Simulation summary

When wurtzite CdSe [P6_3mc] (-0.8% biaxial strain parallel to (0001)) is calculated with bond-order (force field) (remark: without LO-TO splitting), the highest Γ-point phonon frequency is 232 cm^-1.